Simulation summary

| formula | symmetry | method | static εr |
|---|---|---|---|
| ordered CaS0.2Se0.8 | Immm | GGA-PBEsol | 12.1 |
| CaPb2Br5Cl | Cm | r2SCAN meta-GGA | 13.4 |